Calculations on Ca3Au3Zn2 (space group Cmcm, No. 63) with DFT-r2SCAN yield a formation energy per atom of -0.69 eV/atom.
With r²SCAN+rVV10, we obtain for K2PdSe2 (space group Immm, No. 71) a formation energy per atom of -1.05 eV/atom.